First-principles data

We ran DFT-r2SCAN on the (110) surface plane of ZnAlCrO4 in P4122, tetragonal and found that its specific surface energy is 1.72 J m⁻².
When the (10-10) surface plane of LuCuO2 in P63/mmc, hexagonal is calculated with DFT-r2SCAN, the specific surface energy is 0.93 J m⁻².
When the (110) surface of PdAs2 in Pa-3 is calculated with DFT-r2SCAN, the specific surface energy is 1.09 J m⁻².
When the (211) surface plane of Ba3GeO5 in P4/ncc, tetragonal is calculated with DFT-r2SCAN, the specific surface energy is 0.86 J m⁻².
We ran DFT-r2SCAN on the (110) surface plane of BaAg2O4 in I41/a, tetragonal (remark: may be polar) and found that its specific surface energy is 1.26 J m⁻².
We ran r2SCAN+rVV10 on the (011) surface plane of P2O3 in P21, monoclinic (remark: perhaps lowered by a distortion) and found that its specific surface energy is 1.09 J m⁻².
We ran DFT-r2SCAN on the (210) surface plane of Mg2TeS in Pnma, orthorhombic and found that its specific surface energy is 0.39 J m⁻².
When the (221) surface plane of ThPt3 in Pm-3m, cubic is calculated with DFT-r2SCAN, the specific surface energy is 1.50 J m⁻².
When the (100) surface of TlAgMgCdSe4 in I-4 is calculated with DFT-r2SCAN, the specific surface energy is 0.46 J m⁻².
We ran DFT-PBEsol on the (103) surface plane of LaRh2B2 in I4/mmm, tetragonal and found that its specific surface energy is 1.79 J m⁻².
When the (012) surface plane of YTaN2 in Pnma, orthorhombic is calculated with DFT-r2SCAN, the specific surface energy is 1.91 J m⁻².
When the (213) surface of ZrRh2Bi in I4/mmm is calculated with DFT-PBEsol, the specific surface energy is 1.25 J m⁻².